Simulation summary

r²SCAN run on Ba3Pb2MgO6 (P-3m1) finished: mean atomic volume = 18.2 A^3/atom
r²SCAN run on Ti2Co3Ge2 (R3m) finished: magnetization M = 0.14 Bohr magnetons per atom
r²SCAN+U run on Mo2(PO4)(P2O7) (C2) finished: mean Bader charge on molybdenum atoms = 2.31 e, mean Bader charge on phosphorus atoms = 3.90 e, mean Bader charge on oxygen atoms = -1.48 e
r²SCAN shifted to the HSE06 gap run on olivine Lu2ZnS4 finished: a-axis refractive index at 589 nm = 2.45, RI at 589 nm (along b) = 2.46, n_c(589 nm) = 2.45